Task: estimate the RPBE ΔSCF on r²SCAN+rVV10 geometries result for a surface Rh atom (bonded to 9 Rh, and to O and Ru of the adsorbate; 0.1 Å above the adsorbate-free surface's top heavy atom) beside reacted RuO4 (split into O3Ru (on Rh) and O (on Rh)) on Rh(111) (clean surface) (adsorbed at a surface density of 1.01 × 10¹⁴ per cm²) (remark: its lab check passed, but had no case like this; other products may be lower).
Answer: EB(Rh 3d5/2) (EF = 0, calibrated to one experimental line) 307.19 eV and Rh 3d5/2 CLS relative to the substrate component -0.03 eV